Simulation summary

crystal; space group; functional; result
PtRhCo₆; P6̄m2, No. 187; r²SCAN; heat of formation 0.0 eV per atom
Mn₂Sr₂AsP₂H; Cmcm, No. 63; r²SCAN; heat of formation -0.9 eV per atom
Cu₅LaSi; P3, No. 143; r²SCAN; heat of formation -0.3 eV per atom
IrYTe; F4̄3m, No. 216; r2SCAN+rVV10; "ρ 9.87 g/cm^3; signed distance to the hull of all other phases (positive above) 222 meV per atom; cohesive energy E_c 5.81 eV per atom; DOS at the Fermi level 0.01 per eV per atom"
TaSi; Pnma, No. 62; r²SCAN; total magnetic moment per atom 0.0 μ_B/atom
Mn₅Cd₃O₈; I4̄3m, No. 217; r2SCAN+U; "ρ 5.35 g/cm^3; signed distance to the hull of all other phases (positive above) 53 meV per atom"
WVN₃; Fddd, No. 70; r²SCAN; "ρ 8.94 g/cm^3; signed distance to the hull of all other phases (positive above) 110 meV per atom; cohesive energy E_c 6.12 eV per atom; DOS at the Fermi level 0.35 per eV per atom"
CuLuTe₂; R3̄m, No. 166; r2SCAN+rVV10; heat of formation -0.8 eV per atom
WTa; Fd3̄m, No. 227; the RPA on the bulk modulus (on r2SCAN's orbitals); bulk modulus in the random-phase approximation 267 GPa
Ag2ScSbO5; P21/c; r2SCAN+rVV10; heat of formation -1.7 eV per atom
WCuNO₆; P1̄, No. 2; r2SCAN+rVV10; mean atomic volume 16 A^3/atom
ScTaCo6; Fm-3m; r²SCAN; "ρ 9.86 g/cm^3; signed distance to the hull of all other phases (positive above) 132 meV per atom; cohesive energy E_c 5.07 eV per atom; DOS at the Fermi level 1.03 per eV per atom"